According to LAK on r2SCAN geometries, an O atom (bonded to 2 In and 1 Zn at 1.91 to 2.10 Å) in InGaZnO₄ in the amorphous state (non-defective cell, melt-quench realization 1) (remark: such values missed their lab check; a learned potential made the glass) has a quadrupole coupling C_Q of ¹⁷O of 5.06 MHz.